α-Al2O3 in R-3c, In on Al's site, neutral | HSE06 (partly with r2SCAN force constants) + T-matrix (remark: not checked against measurements) | lowest resonance frequency in phonon scattering from the phase shifts, including broad resonances: 4.2 THz